{"formula": "HfZr3N4", "sg": "P-3m1", "case": "P-3m1 order with 12% unlike pairs", "xc": "PET-OMat-S (machine-learned potential)", "relative energy taking the P-3m1 atomic ordering with 25% unlike-species pairs as zero [meV atom⁻¹]": 0.753}